Calculated properties

the reaction 3 AlH3(N(CH3)3)(g) + Ni(CO)4(g) → NiAl3(s) + 3 N(CH3)3(g) + 4 CO(g) + 9/2 H2(g) was studied in RPBE//rev-vdW-DF2 (remark: this method missed its lab check, putting depositions too far uphill), where its electronic contribution to the reaction energy equals 0.45 eV, its ΔG at 200 °C with each gas at 1 bar equals -4.37 eV, its ΔG at 300 °C with each gas at 1 bar equals -5.30 eV and its ΔG at 400 °C with each gas at 1 bar equals -6.22 eV. the reaction 2 Mo3Si(s) + SiH2I2(g) → Mo5Si3(s) + MoI2(s) + H2(g) was studied in optB88-vdW//rev-vdW-DF2 (remark: not checked against measurements), where its electronic contribution to the reaction energy equals -1.31 eV, its ΔG at 200 °C with each gas at 1 bar equals -0.98 eV, its ΔG at 300 °C with each gas at 1 bar equals -0.91 eV and its ΔG at 400 °C with each gas at 1 bar equals -0.85 eV. the deposition reaction RhF$_{6}$ + 3 H$_{2}$ → Rh + 6 HF (solid Rh, all other species gaseous) was studied in r2SCAN+rVV10//rev-vdW-DF2 (remark: this method missed its lab check, putting depositions too far uphill), where its electronic contribution to the reaction energy equals -7.30 eV, its ΔG at 200 °C with each gas at 1 bar equals -8.50 eV, its ΔG at 300 °C with each gas at 1 bar equals -8.83 eV and its ΔG at 400 °C with each gas at 1 bar equals -9.15 eV. Within r2SCAN+rVV10//rev-vdW-DF2, the reaction Ru(C2H5)Cp(CO)2(g) + 6 H2(g) + NH3(g) → Ru(s) + HCN(g) + 2 CO(g) + 6 CH4(g) (remark: this method missed its lab check, putting depositions too far uphill) is found to have an electronic contribution to the reaction energy of -2.81 eV, a ΔG at 200 °C with each gas at 1 bar of -3.37 eV, a ΔG at 300 °C with each gas at 1 bar of -3.61 eV and a ΔG at 400 °C with each gas at 1 bar of -3.82 eV. Within r2SCAN+rVV10//rev-vdW-DF2, the reaction Al(CH3CH(CH2)CH3)3(g) + Ti(N(CH3)2)3Cp(g) → TiAl(s) + 5 CH3C(CH2)CH3(g) + 3 HCN(g) + 7/2 H2(g) (remark: this method missed its lab check, putting depositions too far uphill) is found to have an electronic contribution to the reaction energy of 8.92 eV, a ΔG at 200 °C with each gas at 1 bar of 0.94 eV, a ΔG at 300 °C with each gas at 1 bar of -0.48 eV and a ΔG at 400 °C with each gas at 1 bar of -1.90 eV. WSi$_{2}$(s) formation via W(C$_{6}$H$_{6}$)$_{2}$(g) + 2 SiH$_{4}$(g) → WSi$_{2}$(s) + 2 C$_{6}$H$_{6}$(g) + 4 H$_{2}$(g) was studied in r2SCAN+rVV10//rev-vdW-DF2 (remark: this method missed its lab check, putting depositions too far uphill), where its electronic contribution to the reaction energy equals -3.96 eV, its ΔG at 200 °C with each gas at 1 bar equals -5.69 eV, its ΔG at 300 °C with each gas at 1 bar equals -6.03 eV and its ΔG at 400 °C with each gas at 1 bar equals -6.38 eV. the reaction ScCp2Cl(g) + 4 Al(CH3)3(g) + H2(g) → Al3Sc(s) + AlCl(g) + 2 CpH(g) + 12 CH3(g) was studied in RPBE//rev-vdW-DF2 (remark: this method missed its lab check, putting depositions too far uphill), where its electronic contribution to the reaction energy equals 22.47 eV, its ΔG at 200 °C with each gas at 1 bar equals 15.72 eV, its ΔG at 300 °C with each gas at 1 bar equals 14.51 eV and its ΔG at 400 °C with each gas at 1 bar equals 13.32 eV. the reaction Mo(acac)3(g) + 6 O3(g) → Mo(s) + 9 CO2(g) + 6 CO(g) + 21/2 H2(g) (acac: acetylacetonate) was studied in optB88-vdW//rev-vdW-DF2 (remark: this method missed its lab check, putting depositions too far uphill), where its electronic contribution to the reaction energy equals -33.32 eV, its ΔG at 200 °C with each gas at 1 bar equals -47.40 eV, its ΔG at 300 °C with each gas at 1 bar equals -49.88 eV and its ΔG at 400 °C with each gas at 1 bar equals -52.37 eV. the reaction Ni(PF$_{3}$)$_{4}$(g) + 1/3 Si$_{3}$H$_{8}$(g) → NiSi(s) + 4 PF$_{3}$(g) + 4/3 H$_{2}$(g), per Ni(PF$_{3}$)$_{4}$ consumed was studied in optB88-vdW//rev-vdW-DF2 (remark: this method missed its lab check, putting depositions too far uphill), where its electronic contribution to the reaction energy equals 0.79 eV, its ΔG at 200 °C with each gas at 1 bar equals -2.19 eV, its ΔG at 300 °C with each gas at 1 bar equals -2.75 eV and its ΔG at 400 °C with each gas at 1 bar equals -3.30 eV. Within rev-vdW-DF2, the reaction (CH3)3CNH2(g) → 5/4 C(s) + 1/2 N2(g) + 11/4 CH4(g) (remark: not checked against measurements) is found to have an electronic contribution to the reaction energy of -0.53 eV, a ΔG at 200 °C with each gas at 1 bar of -2.19 eV, a ΔG at 300 °C with each gas at 1 bar of -2.48 eV and a ΔG at 400 °C with each gas at 1 bar of -2.77 eV. the reaction Co(CO)3(NO)(g) + 9/2 SiH2I2(g) → CoSi2(s) + 5/2 SiI2(g) + 3 CO(g) + NH3(g) + H2O(g) + 4 HI(g) was studied in r2SCAN+rVV10//rev-vdW-DF2 (remark: this method missed its lab check, putting depositions too far uphill), where its electronic contribution to the reaction energy equals 4.31 eV, its ΔG at 200 °C with each gas at 1 bar equals 0.43 eV, its ΔG at 300 °C with each gas at 1 bar equals -0.36 eV and its ΔG at 400 °C with each gas at 1 bar equals -1.15 eV. Within r2SCAN+rVV10//rev-vdW-DF2, the reaction Ir(CH2CHCH2)3(g) + 3/2 H2(g) → Ir(s) + 9/2 C2H4(g) (remark: this method missed its lab check, putting depositions too far uphill) is found to have an electronic contribution to the reaction energy of -0.05 eV, a ΔG at 200 °C with each gas at 1 bar of -1.84 eV, a ΔG at 300 °C with each gas at 1 bar of -2.22 eV and a ΔG at 400 °C with each gas at 1 bar of -2.59 eV.